| Compound | Symmetry | Theory | Net magnetic moment [μB per atom] |
|---|---|---|---|
| B$_2$FeW$_2$ | P4/mbm | r2SCAN | 0.00 |
| gillespite II (BaFeO$_{10}$Si$_4$) | - | r²SCAN+U | 0.25 |
| Ga$_3$RuTi$_2$ | P6$_3$/mmc | r2SCAN | 0.00 |
| TiNb4V | P-1 | r2SCAN | 0.00 |
| CoKO$_6$Te | P312 | r²SCAN+U | 0.22 |
| usovite-type Ba$_2$CaF$_{14}$Fe$_2$Mn | - | r²SCAN+U | 0.25 |
| Fe$_3$MoPt$_4$ | Pmma | r2SCAN | 1.19 |
| CdCoO$_4$Pb | Imma | r²SCAN+U | 0.00 |